Calculations on Sr₂AsCl in R3̄m (under biaxial strain of +3% in the (0001) plane, other dimensions fixed) with DFT (LDA) (remark: doubtful) yield a static relative permittivity of 17.1.

Calculations on wurtzite AlN with mTASK yield a calculated electronic band gap of 6.14 eV. Experimentally, it has a band gap of 6.02 eV.